Computed values

Crystal  System  Method  Remark  Increase in resistance-area product over the clean boundary [fΩ m²]  Specific resistance (resistance × area) [fΩ m²]  Average reflection probability R for electrons incident from the (1 -5 5) grain [%]  Average reflection probability R for electrons incident from the (-7 -1 1) grain [%]  Landauer G/A [×10¹⁵ S/m²]
bcc Mo bicrystal with an asymmetric Σ17 61.9° boundary, (1 -5 5)/(-7 -1 1), containing interstitial O  site ranked 19 of 60 by stability with a machine-learned interatomic potential (1 = most stable), 0.71 solute atoms/nm²  PBEsol + Landauer transport  the same calculation in r2SCAN missed its lab check on pure metals' clean boundaries  -0.012  0.887  51.2  53.6  0.5915